Calculated properties

crystal	space group	theory	calculated least direct gap by G0W0 with spin-orbit coupling [eV]	calculated excess of the least direct gap over the band gap by G0W0 with spin-orbit coupling [eV]
SrBeBiH	P3m1, no. 156	G0W0 from r²SCAN (with r²SCAN's spin-orbit coupling added)	2.29	0.63